Simulation summary

With HSE06 ΔSCF on r²SCAN geometries, we obtain for Be on B's site in h-BN [P63/mmc] (at the measured lattice, charge -1, atom: B with 3 N at 1.40 to 1.47 Å, 2.5 Å from the defect) (remark: such values missed their lab check, which had only other elements) a B 1s core-level shift relative to the perfect crystal of -1.43 eV.
Calculations on a Sb-on-Si substitution complexed with a B-on-Ge substitution in zinc-blende SiGe (an ordered alloy, charge 0, atom: B with 3 Si at 2.08 Å and 1 Sb at 2.33 Å, part of the defect) with HSE06 ΔSCF on r²SCAN geometries (remark: such values missed their lab check, which had only other elements; one k-point can split like atoms by about 0.3 eV) yield a ΔE_B(B 1s) relative to B_Ge (q = -1) of 0.65 eV.